Simulation summary

rhombohedral Al2BaO6Zr (R32) by r2SCAN → calculated Eg 3.5 eV
Ti3Co2NiSi3 (Amm2), +1.5% biaxial strain in the (001) plane by PBE → calculated Eg 0.0 eV
cubic Cl6CuRb2Y (Fm-3m) by HSE06 → calculated Eg 4.4 eV
GeC (P63/mmc) by r2SCAN → calculated Eg 0.6 eV
rhombohedral ordered Na0.5Li0.5NbO3 (R3) by HSE06@PBE → calculated Eg 5.1 eV
orthorhombic ordered Ge0.5Si0.5O2 (Cmmm), +3% uniaxial strain along [100] by PBE0 → calculated Eg 5.5 eV
Mo2NbCN2 (P3m1), on the lattice of Ta2NbCN2 by r2SCAN → calculated Eg 0.0 eV
rhombohedral Li8O6Ti (R-3) by PBE0 → calculated Eg 5.7 eV
monoclinic ordered Mg0.25Cd0.5Hg0.25Te (Pm) by PBE → calculated Eg 0.7 eV
tetragonal CdLiO4P (I-4) by HSE06@PBE → calculated Eg 4.8 eV
monoclinic NbO5Ta (Pm) by PBEsol → calculated Eg 1.8 eV
rhombohedral MgSnO3 (magnesium metastannate) (R3m), -2% biaxial strain in the (0001) plane by optB88-vdW → calculated Eg 0.0 eV [experiment: MgSnO3 (phase not stated): optical gap = 3.38 eV (film, direct allowed, spray-deposited from 1:1 Mg:Sn solution, annealed at 500 C, Tauc plot)]
ZnTe (P6422), +2.25% biaxial strain in the (0001) plane by PBEsol (remark: doubtful: the gap is so narrow that the bands may be crossed or inverted) → calculated Eg 0.1 eV [experiment: unstrained ZnTe (phase not stated): band gap = 2.26 eV (300 K, direct; zincblende and wurtzite not distinguished)]
tetragonal CuS (cupric sulfide) (P4_2/mmc), +1.5% uniaxial strain along [110] by r2SCAN → calculated Eg 0.0 eV
tetragonal CuH3K (I4/mcm), -1.2% uniaxial strain along [110] by HSE06 (remark: doubtful: the step to a band edge, which was taken from another method's bands, may not hold here) → calculated Eg 0.0 eV
ScInN2 (P4/nmm) by PBE → calculated Eg 0.6 eV